r²SCAN+rVV10 predicts that the reaction C2H5O* → C2H4 + OH* at a full inhibitor layer of ethanol (bound by EtOH + OH* → C2H5O* + H2O; 5.7 per nm²) on native oxide of Co metal (wurtzite CoO(0001) model, 5.7 bridging OH groups per nm²) (surface cell area 1.40 nm²) (remark: this method missed its lab check on layers' densities and losses; the reference surface relaxed to a lower form) has a greatest barrier out of a local minimum on the reaction path of 2.08 eV and a ΔE$_{des}$ (gaseous product) of 0.92 eV.